Crystal, Symmetry, Method, Result
triclinic Na₂TlMnCl₈, "P-1, triclinic", hybrid DFT (HSE06), largest unsigned sphere-projected magnetic moment among manganese sites 3.74 μB
tetragonal AgPbF₄, "I4/mcm, tetragonal", DFT (r2SCAN), volume per atom 15.8 Å^3/atom
orthorhombic BiCr₂GeO₈, "Cmmm, orthorhombic", r2SCAN+U, distance between the nearest germanium and oxygen atoms 1.88 Å; distance between the nearest chromium and oxygen atoms 1.92 Å; distance between the nearest bismuth and oxygen atoms 2.05 Å
rhombohedral Na₂CaGeCl₆, "R3, rhombohedral", r2SCAN+rVV10, average net Bader charge per Na atom 0.88 e; average net Bader charge per Ca atom 1.60 e; average net Bader charge per Ge atom 1.21 e; average net Bader charge per Cl atom -0.76 e